At the B3LYP-D4/C-PCM level, the third transition state in the aqueous cleavage of the Zn-O bond of Zn(OH)(H2O)2-OZn(OH)(H2O)2 (a cluster model of an oxide of In, Ga, Zn or Sn, such as IGZO or ITO) by HF2⁻ (3 further explicit waters, etchant at 1 mol/L, a path on which the metal first binds the new group; at this point: Zn-O forms and Zn-O breaks) shows a zinc–oxygen separation along the bond to the leaving group of 2.541 angstrom, a magnitude of the imaginary vibrational frequency of 82 cm⁻¹, a zinc–oxygen separation along the forming bond of 2.276 angstrom and a forming bond–leaving group bond angle of 66 degrees.